Computed values

[DFT-r2SCAN] MnWB (space group Pnma): total magnetic moment per atom = 0.64 μ_B/atom
[DFT-r2SCAN] CaAl2GeO6 (space group C2): total magnetic moment per atom = 0.00 μ_B/atom